Crystal	Method	Remark	Exchange rate per path for step descent at 25 °C [s⁻¹]	Exchange rate per path for step descent at 100 °C [s⁻¹]	Exchange rate per path for step descent at 250 °C [s⁻¹]	Exchange rate per path for step descent at 400 °C [s⁻¹]
a single Hf adatom at an A step (with a square microfacet) of Rh(111)	transition-state theory on RPBE with PBEsol's prefactor	the same calculation in r2SCAN+rVV10 missed its lab check on barriers; the prefactor is assumed, and may be tenfold off	7.1e+06	8.7e+07	1.5e+09	7.4e+09